Computed values

1. BeZnS2 (space group Pmc21): r2SCAN meta-GGA calculated density 3.405 g/cm3, ⟨dNN⟩ 2.168 Å, a-axis lattice constant 3.601 Å, b lattice parameter 6.296 Å, c-axis length 5.957 Å, d_min(Zn–any atom) 2.310 Å